Task: estimate the DFT (r2SCAN) result for triclinic MgSO4·5H2O (P-1, #2).
Answer: r2SCAN-calculated ε_inf 2.25

Task: estimate the DFT (r2SCAN) result for rhombohedral LaBO3 (R-3c, #167).
Answer: r2SCAN-calculated ε_inf 3.26

Task: estimate the DFT (r2SCAN) result for rhombohedral Ba3(AsO4)2 (R-3m, #166).
Answer: r2SCAN-calculated ε_inf 3.29

Q: What does DFT (r2SCAN) give for hexagonal ScHBrCl (P6_3mc, #186)?
A: The r2SCAN-calculated ε_inf is 4.74.

Task: estimate the DFT (r2SCAN) result for monoclinic LiBaAuC4 (lithium barium gold carbide) (C2, #5).
Answer: r2SCAN-calculated ε_inf 4.17

Q: What does DFT (r2SCAN) give for tetragonal Rb3CuC4 (rubidium copper carbide) (I4/mmm, #139)?
A: The r2SCAN-calculated ε_inf is 2.67.

Task: estimate the DFT (r2SCAN) result for Cs2AgTaSe4 (C2).
Answer: r2SCAN-calculated ε_inf 4.08

Q: What does DFT (r2SCAN) give for monoclinic Si2O3(OH)2 (C2, #5)?
A: The r2SCAN-calculated ε_inf is 2.25.